Computed values

- monoclinic ordered Si0.5Ge2.5N4 (space group Pm), +1.5% biaxial strain in the (001) plane, other dimensions held: PBEsol (remark: doubtful) reciprocal of the direction-averaged inverse hole effective mass 1.540 mₑ
- Cd2InAl3O8 (space group Cm): PBEsol ΔEf -2.17 eV atom⁻¹
- orthorhombic Pb2TiSnO6 (lead titanium tin oxide) (space group Pmm2): PBEsol average volume per atom 13.0 Å³/atom
- beta-titanium: r2SCAN (remark: doubtful: the cell is unstable against strain in DFT) elastic constant C11 88.33 GPa, elastic constant C12 123.8 GPa, elastic constant C44 43.83 GPa
- orthorhombic Sc3TaO7 (scandium tantalum oxide) (space group C222_1), +0.8% biaxial strain in the (010) plane: PBEsol distance from scandium to the furthest atom in its first coordination sphere 2.383 Å, out-of-plane strain normal to (010) -0.436 %
- CdMnCl4 (cadmium manganese chloride), sheet, +2.4% biaxial strain in its plane: HSE06 computed bandgap energy 4.60 eV
- trigonal HfSnS2Se2 (space group P3m1), at 2 GPa: r2SCAN computed bandgap energy 0.84 eV
- hexagonal Al2InGaO6 (aluminum indium gallium oxide) (space group P-6m2): MACE-MPA-0 (machine-learned potential) elastic constant C11 245.7 GPa, elastic constant C12 256.0 GPa, elastic constant C13 81.00 GPa, elastic constant C33 260.8 GPa, elastic constant C44 79.21 GPa
- monoclinic ordered Si0.5Ge0.5 (space group Pm): LAK (remark: doubtful: it includes the strain energy of another functional's geometry) ΔEf 0.03 eV atom⁻¹
- trigonal ordered In0.125Ga0.875P (space group P3m1), +3% biaxial strain in the (0001) plane: LDA (remark: doubtful) strain energy 20.79 meV atom⁻¹
- trigonal Hg3S2Se (space group P3m1): PBEsol lowest zone-centre optic mode frequency (negative when imaginary) 20.61 cm⁻¹
- Mg2HgSeTe2 (space group I-4m2), on the lattice of Cd2HgSeTe2: PBEsol Hill-averaged shear modulus GH 13.97 GPa, isotropic Young's modulus in the Voigt–Reuss–Hill (VRH) scheme 37.04 GPa, elastic constant C11 59.87 GPa, elastic constant C12 20.03 GPa, elastic constant C13 29.43 GPa
- monoclinic Bi2SSeTe (space group P2_1/m): LDA (remark: doubtful: it includes the strain energy of another functional's geometry) total energy with respect to the R3m configuration with 100% unlike-atom pairs 4.752 meV atom⁻¹
- cubic Mg3MnO4 (magnesium manganese oxide) (space group Pm-3m), +2% biaxial strain in the (001) plane, other dimensions held: PBEsol total magnetic moment per atom 0.00 μ_B/atom
- rhombohedral Mg2GeSiO6 (space group R3), R3 order with 100% unlike pairs: MACE-MPA-0 (machine-learned potential) average volume per atom 9.2 Å³/atom
- fluorite calcium fluoride, -3% biaxial strain in the (001) plane: HSE06@PBE computed Eg^dir 9.862 eV; vs lab value: unstrained CaF2 (fluorite, Fm-3m): smallest direct gap = 11.7 eV (single crystal, Γ15-Γ1 interband transition, above exciton peak, reflection spectra)